Calculated properties

According to the Boltzmann equation for a metal (on r2SCAN's electron-phonon coupling, with PBEsol's spin-orbit correction), TaAl2 [I41/amd, no. 141] (spin-orbit: if heavy) has a phonon-limited electrical resistivity at 300 K (r2SCAN, including any spin-orbit correction) of 46.23 μΩ cm, an intrinsic (phonon-limited) resistivity along the easy transport direction at 300 K of 40.20 μΩ cm, a ratio of the resistivity along the least conductive direction to that along the most conductive of 1.64, a conduction-electron mean free path at 300 K calculated with r2SCAN plus any correction for spin-orbit interaction of 6.4 nm, a Drude momentum relaxation time of electrons at 300 K in r2SCAN, with any spin-orbit coupling correction included of 13.7 fs and an electrical resistivity of a square nanowire 8 nm wide at 300 K (r2SCAN, with any SOC correction) of 61.4 μΩ cm.
At the phonons alone in r2SCAN, at 300 K level, Ba3Zn4 [Immm, no. 71] (spin-orbit: if heavy) shows a phonon-limited electrical resistivity at 300 K (r2SCAN, including any spin-orbit correction) of 78.16 μΩ cm and a conduction-electron mean free path at 300 K calculated with r2SCAN plus any correction for spin-orbit interaction of 3.2 nm.